Ge$_{2}$SbScSe$_{5}$ (P3m1, No. 156) was studied in LDA (remark: doubtful: it includes the strain energy of another functional's geometry), where its formation energy from the elements equals -0.63 eV/atom.
Within PBE+D3, MgCdI$_{4}$ (P2$_{1}$/m, No. 11) (remark: doubtful: it includes the strain energy of another functional's geometry) is found to have a formation energy from the elements of -1.04 eV/atom.
Within PBEsol, antiperovskite Sr3PbO (Pm-3m) is found to have a formation energy from the elements of -1.52 eV/atom.
Within PBE, Pt3ZnO6 (Cmmm) is found to have a formation energy from the elements of -0.70 eV/atom.